Computed values

Q: What does PBE give for a neutral arsenic vacancy (V$_{\mathrm{As}}$) (site 2 of 2) in BaSrPd$_4$As$_4$ in C2/m (30-atom host supercell)?
A: The mean outward shift of the defect site's first shell of neighbours is 0.365 Å and the largest shift of a host atom is 0.580 Å.